First-principles data

According to HSE, a pair made of substitutional Be on the Ga site and a Ga vacancy in GaN (net spin 1 μB at charge +1 and 0 μB at charge 0, in a metastable form at charge 0) (remark: the same atoms are lower as another defect; such energies were too low in their lab check) has a vertical emission energy if radiative (electron capture at charge +1) of 0.81 eV, a vertical photoionization energy (electron release from charge 0) of 2.18 eV, a vertical emission energy if radiative (hole capture at charge 0) of 1.03 eV and a vertical photoionization energy (hole release from charge +1) of 2.41 eV. At the HISS level, C on O's site in α-Al2O3 [R-3c] (net spin 2 μB at charge 0 and 1 μB at charge -1) (remark: such values missed their lab check) shows a vertical emission energy if radiative (electron capture at charge 0) of 3.46 eV, a vertical photoionization energy (electron release from charge -1) of 6.55 eV, a vertical emission energy if radiative (hole capture at charge -1) of 2.90 eV and a vertical photoionization energy (hole release from charge 0) of 5.98 eV. According to HISS, substitutional Ag on the Zr site in monoclinic ZrO2 [P21/c] (net spin 0 μB at charge +1 and 1 μB at charge 0) (remark: the same atoms are lower as another defect; the spin is unsure; one charge is never the lowest (negative U); such values missed their lab check) has a vertical emission energy if radiative (electron capture at charge +1) of 2.62 eV. At the r²SCAN level, a pair made of an O vacancy and the H interstitial in ordered Hf0.5Zr0.5O2 [Pc] (on the O site with 1 Hf + 2 Zr neighbours at a mean 2.11 Å, net spin 1 μB at charge -2 and 0 μB at charge -3) (remark: one charge would lose its carrier to a band; the host also self-traps holes; such energies were too low in their lab check) shows a vertical emission energy if radiative (hole capture at charge -3) of 3.68 eV. According to HSE, a pair made of substitutional C on the O site and an O vacancy in monoclinic HfO2 [P21/c] (on the O site with 4 Hf neighbours at a mean 2.20 Å and the O site with 4 Hf neighbours at a mean 2.20 Å, net spin 1 μB at charge -1 and 0 μB at charge -2, in a metastable form at charge -1) (remark: such energies were too low in their lab check) has a vertical emission energy if radiative (electron capture at charge -1) of 0.46 eV and a vertical photoionization energy (electron release from charge -2) of 2.25 eV. According to HISS, substitutional Sb on the La site in hexagonal La2O3 [P-3m1] (net spin 1 μB at charge +1 and 0 μB at charge 0) (remark: one charge is never the lowest (negative U); the host also self-traps holes; such values missed their lab check) has a vertical emission energy if radiative (hole capture at charge 0) of 1.12 eV and a vertical photoionization energy (hole release from charge +1) of 3.76 eV.